Calculated properties

BaMgAgGe2 (I-4m2, no. 119); PET-OMAD-S (machine-learned potential) (remark: without LO-TO splitting); maximum zone-center phonon frequency (no LO-TO splitting): 244 cm^-1
Ag2TeI4 (I4/m), -1.6% biaxial strain in the (100) plane; DFT (PBEsol) (remark: without LO-TO splitting); maximum zone-center phonon frequency (no LO-TO splitting): 147 cm^-1
InGa2AlSb2As2 (Cm, no. 8), uniaxially strained by -3% along [001]; r2SCAN meta-GGA; volume per atom: 26.8 Å³/atom
NbV3O10 (Pm, no. 6); r2SCAN+D3(BJ); crystallographic density D_x: 4.164 g/cm3; average nearest-neighbour interatomic distance: 1.735 Å; a: 6.407 Å; lattice parameter b: 3.615 Å; c lattice constant: 6.988 Å; lattice angle β of the conventional cell: 91.13 degrees
BaAg2TiF8 (P2/m), at 8 GPa; SevenNet-l3i5 (machine-learned potential); volume per atom: 14.2 Å³/atom
Ba2RuAlO6 (Fm-3m, no. 225), +3% shear, axes [110] and [001]; r2SCAN meta-GGA (remark: not the ground state); minimum optical phonon frequency ω_min at the Γ point (imaginary modes negative): 136.1 cm^-1
ScGa3Al4N8 (P3m1, no. 156); PET-MAD-S 1.6 (machine-learned potential); volume per atom: 11.3 Å³/atom
WMoRuPt (Pmmm), on the lattice of NbMoRuPt; DFT (PBEsol); room-temperature resistivity: 14.1 μΩ cm
Al5N2As2Sb (R3m, no. 160); HSE06 hybrid DFT; theoretical band gap: 0.00 eV
LaNiIn2Si (Imm2, no. 44), in the LaPdIn2Si lattice; r2SCAN meta-GGA; average nearest-neighbour interatomic distance: 2.679 Å; avg. NN distance at the Ni site (10 neighbors): 2.955 Å
BaSrCa2P2O (I4mm), +0.5% uniaxial strain along [001]; r2SCAN meta-GGA; minimum optical phonon frequency ω_min at the Γ point (imaginary modes negative): 81.85 cm^-1
ordered Ti2Ga0.5In0.5 (P-6m2, no. 187); PET-MAD-S 1.6 (machine-learned potential) (remark: without LO-TO splitting); maximum zone-center phonon frequency (no LO-TO splitting): 280 cm^-1
In2GaAl2Sb5 (R3m, no. 160), P = 0.5 GPa; r2SCAN meta-GGA (remark: without LO-TO splitting); maximum zone-center phonon frequency (no LO-TO splitting): 325 cm^-1
ordered Cd0.75Zn0.25Te (I-42m, no. 121); HSE06 hybrid DFT; theoretical band gap: 1.62 eV
Tl2Pb2S3 (C2/m); rVV10; hole effective mass m_h* harmonically averaged over directions: 0.215 mₑ; modulus of rigidity (Hill average): 13.74 GPa; VRH Young's modulus: 35.39 GPa; Hill-averaged Poisson ratio: 0.288; polycrystalline longitudinal sound velocity: 2.487 km/s
ordered Ti0.5Zr0.5Zn (Fm-3m, no. 225); HSE06 hybrid DFT; K_0: 115 GPa
MgCu4P2 (P4_2/mnm, no. 136); HSE03; theoretical band gap: 0.00 eV
Mo2AuC (P63/mmc); DFT (PBEsol); elastic stiffness constant C33: 357.1 GPa; elastic stiffness constant C44: 81.22 GPa; Hill-averaged Poisson ratio: 0.334; polycrystalline longitudinal sound velocity: 5.410 km/s; transverse sound velocity v_t of the polycrystalline aggregate: 2.703 km/s; elastic Debye temperature θ_D: 377.6 K
Ti2Cu2C (R-3m, no. 166); r2SCAN meta-GGA; volume per atom: 12.9 Å³/atom
Ir2Ag3 (R-3m, no. 166); HSE12s; theoretical band gap: 0.00 eV
CsRb2TlCl6 (R3, no. 146); HISS; K_0: 15 GPa
VMnGa (I4mm, no. 107), uniaxially strained by -1.5% along [001]; PET-OMat-S (machine-learned potential); minimum optical phonon frequency ω_min at the Γ point (imaginary modes negative): 183.7 cm^-1
ZrPtPd2 (Cmcm, no. 63); MACE-MPA-0 (machine-learned potential); K_0: 189 GPa
Au2Ag3 (C2/m); r2SCAN+D3(BJ)+SOC; theoretical band gap: 0.00 eV